r²SCAN (on a learned potential's structures, which DFT didn't relax again where its forces were small, with any size correction from that potential's own relaxations) run on Y2CrO6 in I-42m finished: migration energy of interstitial hydrogen = 0.31 eV
r²SCAN (on a learned potential's structures, which DFT didn't relax again where its forces were small, with any size correction from that potential's own relaxations) run on LiSr3NbO6 in R-3c finished: migration energy of interstitial hydrogen = 0.52 eV